{"formula": "Ni interstitial in a-GeO2", "case": "net charge +3, Fermi energy at midgap, cell average over ground-state sites", "xc": "r2SCAN", "remark": "not checked against measurements; a learned potential made the glass; charge or spin leaves the guest in some cells; an electronic state is unsure", "E_sol vs. bulk Ni [eV]": 3.05, "solution energy referenced to the isolated Ni atom [eV]": -1.54}
{"formula": "rhodium silicide (RhSi)", "sg": "No. 62", "case": "substitutional germanium impurity at the silicon site (Ge_Si), Δμ_i ≤ 0 and vacancy E_f ≥ 0 as the only bounds on the rich limits, no limits from other compounds", "xc": "r2SCAN", "remark": "not checked against measurements", "Ge impurity formation energy in the Rh-rich limit, referenced to bulk Ge [eV]": -1.05, "Ge impurity formation energy in the Si-rich limit, referenced to bulk Ge [eV]": 0.65}
{"formula": "RuTi", "sg": "No. 221", "case": "substitutional potassium impurity at the ruthenium site (K_Ru), Δμ_i ≤ 0 and vacancy E_f ≥ 0 as the only bounds on the rich limits, no limits from other compounds", "xc": "r2SCAN", "remark": "not checked against measurements", "K impurity formation energy in the Ru-rich limit, referenced to bulk K [eV]": 7.91, "K impurity formation energy in the Ti-rich limit, referenced to bulk K [eV]": 6.22}
{"formula": "zirconium monocarbide (ZrC)", "sg": "No. 225", "case": "substitutional platinum impurity at the zirconium site (Pt_Zr)", "xc": "RPBE on r²SCAN geometries", "remark": "not checked against measurements", "defect formation energy of dissolved Pt, chemical potentials fixed by bulk Pt and bulk Zr [eV]": 4.88}
{"formula": "Zn interstitial in a-Y2O3", "case": "net charge +2, Fermi energy at midgap, cell average over ground-state sites", "xc": "DD-PBE0 on r²SCAN geometries", "remark": "not checked against measurements; a learned potential made the glass; the glass settled further in some cells", "solution energy referenced to the isolated Zn atom [eV]": -2.62}
{"formula": "niobium monocarbide (NbC)", "sg": "No. 225", "case": "O bound to the C vacancy, relative to the defect-free crystal, O adjacent to 6 Nb, H2O as O source and H2 as by-product, pure C as reservoir for the removed C", "xc": "r²SCAN+rVV10 on rescaled r²SCAN geometries", "remark": "not checked against measurements; the defect's cell may have distorted, which slightly raises its energy", "solution energy without ZPE correction [eV]": -0.62, "solution energy including r2SCAN zero-point energy [eV]": -0.87}
{"formula": "rhodium aluminide (RhAl)", "sg": "No. 221", "case": "substitutional zirconium impurity at the rhodium site (Zr_Rh)", "xc": "r2SCAN", "remark": "not checked against measurements; may not be converged with the cell's size", "defect formation energy of dissolved Zr, chemical potentials fixed by bulk Zr and bulk Rh [eV]": 3.44}
{"formula": "Ti interstitial in a-TiB2", "case": "initially placed in the largest voids and relaxed, averaged over sites", "xc": "r2SCAN", "remark": "not checked against measurements; a learned potential made the glass; the glass settled further at some sites", "E_sol vs. bulk Ti [eV]": -1.57}